First-principles data

(111)/(110) interphase boundary between fcc iridium and CsCl-structure NiAl, listed from the bottom up, matched at 13:7 surface cells, strained by up to 1.4%, close-packed rows parallel / LAK + Landauer transport (remark: the same calculation in r2SCAN missed its lab check on sharp joins of pure metals; an idealized interface) / RA product 0.773 fΩ m² / mean electron reflectivity seen from the lower Ir 65.2 % / mean reflection probability, electrons incident from upper NiAl 36.0 % / area-normalized Landauer conductance 0.6541 ×10¹⁵ S/m²
intermediate in the aqueous cleavage of the Si-Si bond of Si(SiH3)F2-SiH3 (a cluster model of silicon) by HF with HCl, 3 further explicit waters, etchant at 1 mol/L, its parts already together, associative path; at this point: adduct / ωB97M-V/SMD//B3LYP-D4 / WBI(Si–Si_leaving) 0.93 / central Si atomic charge (IAO) 1.19 e / q_IAO(leaving Si) 0.33 e
Ga–O bond scission in Ga(OH)2(H2O)–OIn(OH)2(H2O) (cluster model of In-, Ga-, Zn- or Sn-based oxides like IGZO or ITO) by HCl in water, 3 further explicit waters, etchant at 1 mol/L, its parts already together, a path on which the metal first binds the new group / r2SCAN-D4/SMD//B3LYP-D4 (remark: this method missed its lab check; in ωB97M-V/SMD it lies below a neighboring minimum, so is no barrier from that side; includes the metal's uptake of water; the metal may hold too few waters; forms with a further bridge, which can be much lower, were left out) / free energy of the second transition state (Ga–O bond breaking) relative to the isolated reactants at 25 °C -63.8 kJ/mol
the gas-phase dissociative electron attachment e⁻ + SnMe3(O2CH) → SnMe3 + O2CH⁻ / ωB97M-V//ωB97X-D3(BJ) (remark: not checked against measurements) / thermochemical onset at 0 K 0.83 eV
the gas-phase dissociative electron attachment e⁻ + MgCl(OMe) → MgCl⁻ + OCH3 / ωB97M-V//ωB97X-D3(BJ) (remark: not checked against measurements) / thermochemical onset at 0 K 2.41 eV
the aqueous cleavage of the Si-N bond of Si(OH)3-NHBH2 (a cluster model of SiBN) by OH⁻, 3 further explicit waters, etchant at 1 mol/L, associative path / DLPNO-CCSD(T)/CBS//B3LYP-D4 plus ωB97M-V/SMD solvation (remark: this method missed its lab check; ωB97M-V's Si-N barriers are far below those from measured etch rates) / free energy of activation ΔG_act (25 °C, max. rise from reactants or any prior minimum) 68.7 kJ/mol / log10(k_Eyring/s⁻¹) per bond at 25 °C with 1 mol/L etchant 0.8
amorphous mixed oxide of indium, gallium and zinc in the atomic proportions 5:1:6, In atom (bonded to 5 O; 3.98 Å from the defect) at an O vacancy (charge +2; the missing O was bonded to 4 In; nearest metals In at 1.7 Å, In at 2.1 Å, In at 2.3 Å, In at 2.5 Å and Zn at 3.2 Å) / r2SCAN (remark: not checked against measurements; a learned potential made the glass; includes a lasting rearrangement of the glass; without the cell's charged background, about 0.2 eV higher per unit of positive charge; with the core hole its sign may differ) / initial-state In 1s core-level binding energy shift relative to the In average in the defect-free film 0.01 eV / initial-state In 1s core-level shift (CLS) from the same atom's binding energy in the pristine structure 0.28 eV
the Si-rich antiphase boundary on (0 0 1) with displacement vector 1/3[0 0 1] in C11b MoSi2 / r2SCAN (remark: not checked against measurements) / antiphase boundary energy at the chemical potential of elemental Si 3.570 J m-2
monoclinic HfO2 (space group P21/c), interstitial C, net spin 0 μB at charge 0 and 1 μB at charge -1, in a metastable form at charge -1 / DD-r2SCAN (remark: one charge is never the lowest (negative U)) / mass-weighted displacement ΔQ between charge states 0 and -1 4.23 amu^½ Å / maximum ionic displacement between the 0 and -1 charge states 0.43 Å
CoSi(100) slab with Co/Si termination and a NH adsorbate layer, 1.17 nm² cell / rev-vdW-DF2 (remark: not checked against measurements) / mean formation energy per adsorbate at 0.9 per nm², against NH3(g) and H2(g) -0.11 eV / mean formation energy per adsorbate at 3.4 per nm², against NH3(g) and H2(g) -0.02 eV / mean formation energy per adsorbate at 5.1 per nm², against NH3(g) and H2(g) 0.02 eV / mean formation energy per adsorbate at 6.8 per nm², against NH3(g) and H2(g) 0.06 eV / mean formation energy per adsorbate at 10.2 per nm², against NH3(g) and H2(g) 0.18 eV
the gas-phase reaction TaCl5 + SiH4 → TaHCl4 + SiH3Cl / transition-state theory on r2SCAN-D4//PBE0-D3(BJ) (remark: not checked against measurements) / log10 of the effective first-order rate constant in s⁻¹ for 100 Pa of coreactant at 200 °C -5.3 / log10 of the effective first-order rate constant in s⁻¹ for 100 Pa of coreactant at 300 °C -3.8 / log10 of the effective first-order rate constant in s⁻¹ for 100 Pa of coreactant at 400 °C -2.8
hafnon (hafnium(IV) silicate), Hf-site Ge, charge 0, atom: Si with 4 O at 1.60 to 1.64 Å, 3.3 Å from the defect / r2SCAN / ground-state q_Bader(Si) 3.22 e / shift in the QTAIM atomic charge of Si from its value in the defect-free crystal 0.01 e
free-standing brookite TiO2(001) slab with 3 cation layers, indexed on a 9.2 × 5.4 × 5.1 Å cell, bare / one-shot HSE06 on r2SCAN+rVV10 orbitals and geometries (remark: not checked against measurements; these methods wrongly put other TiO2 phases below rutile) / relative energy of the corresponding bulk phase (bulk rutile, P42/mnm, taken as zero) -42.7 meV per cation
an O vacancy in a stack of amorphous SiO2 between Mo(110) electrodes with 1.8 more O per nm², 6.1 Å from the electrode's outer plane at interface 2, in the amorphous SiO2, at a site bonded to 2 Si, 8.9×10¹³ per cm² / r2SCAN (remark: one site in one model; includes a wider rearrangement of the stack; not checked against measurements) / E_f(EF,electrode) relative to molecular O2 4.98 eV / oxygen scavenging energy of this site, with the O ending as an interstitial in the electrode interior (negative = favorable) 4.01 eV
Al in place of Hf in a stack of (001) monoclinic HfO2 between (001) TaN electrodes, 3.2 Å from the electrode's outer plane at interface 1, in the monoclinic HfO2, at a site bonded to 1 N + 6 O, 7.5×10¹³ per cm² / r2SCAN (remark: one site in one model; the defect moves or rebonds away from this site; includes another atom's leaving its site; includes a wider rearrangement of the stack; only its sign was checked against measurements) / shift in electron barrier height (positive if the EWF increases) 0.10 eV
(0001) face of beta-Si3N4 bearing 6.0 NH2 and 6.0 NH species per square nanometre, C atom (in a molecule with no bond to the surface; bonded to 2 O and C) of intact adsorbed acetic acid, coverage 0.67 per nm² / PBEsol ΔSCF on r2SCAN+rVV10 geometries (remark: not checked against measurements; less sure, as electrons probably drifted into a level that the hole pulls down) / C 1s CLS vs. the C site with 2 O and one C as bonded neighbors in gas-phase AcOH -2.40 eV
three-coordinated Si defect (2 × Si, 1 × O neighbors) near the interface of Si(001) with SiO2, 1.2 Å into the Si from interface 1, total charge 0, reaction: Si• + NH3 → Si-NH2 + H / HISS + transition-state theory with a kT/h prefactor (remark: one path at one site in one model; the released atom ends up bonded, not free; an end point may not be fully relaxed; more than one step, with one saddle converged; not checked against measurements) / log10 of the ZPE-corrected forward rate constant in s⁻¹ at 125 °C 8.0 / log10 of the ZPE-corrected forward rate constant in s⁻¹ at 400 °C 10.2
BaTiO3 (space group P4mm), tetragonal perovskite structure, in tension along [001], other stresses relaxed / r2SCAN (remark: in r2SCAN the structure is unstable, or nearly so, even before it's strained; the structure may change to another form before the highest stress) / volume strain εV in tension at ε = 55% 34.2 % / volume strain εV in tension at ε = 57.5% 37.9 %
InGaZnO4 (indium gallium zinc oxide) (space group No. 10), Ga-site Si paired with a vacancy on the Zn sublattice, Ga and Zn ordered in rows, charge 0, spin 1/2, about C1 symmetry, nucleus: Zn with 4 O at 1.97 to 1.99 Å, 1.99 Å from the atom with the most spin / r2SCAN on HSE06 geometries (remark: this charge is never the stable one; the isotropic part lacks core polarization) / ⁶⁷Zn isotropic hyperfine interaction A_iso -16.3 MHz / ⁶⁷Zn anisotropic hyperfine constant b (A∥ = a + 2b) -1.55 MHz
gaseous SiMe3(OMe), name: methoxytrimethylsilane / CCSD(T)//ωB97X-D3(BJ) (remark: not checked against measurements) / vertical ionisation energy (VIE) 10.02 eV / adiabatic ionization energy 9.30 eV
bare RuAl(110), W atom (in Cl3W; bonded to 3 Cl, and to 2 Ru and 2 Al of the surface) of reacted WCl5 (split into Cl3W (on Al and Ru) and 2 × Cl (on Al and Ru)), coverage 1.00 per nm² / PBEsol ΔSCF on r2SCAN+rVV10 geometries (remark: its lab check passed, but had no case like this; its calibration, in a metal, may not carry over; other products may be lower; less sure for a transition metal in a compound) / binding energy Eb of the tungsten 4f7/2 level with respect to the Fermi energy after calibration to one experimental line 32.52 eV
pair of neutral N and P atoms in vacuum, lowest electronic state found, relative to the separate atoms / scalar-relativistic ωB97M-V (remark: not checked against measurements) / pair interaction energy at an interatomic distance of 0.35 Å 752.4 eV / pair interaction energy at an interatomic distance of 0.4 Å 532.2 eV / pair interaction energy at an interatomic distance of 0.45 Å 386.8 eV / pair interaction energy at an interatomic distance of 0.5 Å 288.8 eV / pair interaction energy at an interatomic distance of 0.6 Å 173.1 eV / pair interaction energy at an interatomic distance of 0.7 Å 110.8 eV
thermal ALD of Ru on Ru(0001) from Ru(dmbd)(CO)3, then HCOOH, doses: 10 Pa for 2 s then 100 Pa for 10 s, with 5 s purges, dmbd: 2,3-dimethylbutadiene / a mean-field microkinetic model on optB88-vdW//rev-vdW-DF2 (worse than guessing on published processes) (remark: this model missed its lab check; the model has no sink for the precursor's carbon, so any that stays limits growth; self-limited growth, with solid C favoured) / net growth per cycle of ruthenium at a deposition temperature of 300 °C 0.42 atoms/nm²
Mo/Al(111) (single adatom, B step, triangular microfacet) / r2SCAN+rVV10 (remark: this method missed its lab check on metal adatoms; the adatom is metastable, as it's lower once it enters or rearranges the surface; functionals disagree on its spin) / atomic adsorption energy at the ascending step edge, relative to the free atom (negative if bound) -4.014 eV